compound & space group & case & functional & calculated Eg [eV] \\
\hline
VTaCN & P-6m2 & - & r2SCAN & 0.00 \\
AsF4 & P1 & - & evGW0@r2SCAN & 9.02 \\
Sc5GaN6 & Pmmm & - & DD-RSH-CAM & 1.53 \\
BaSr3Ni4Si4 & I4mm & under 3 GPa pressure & vdW-DF-cx & 0.00 \\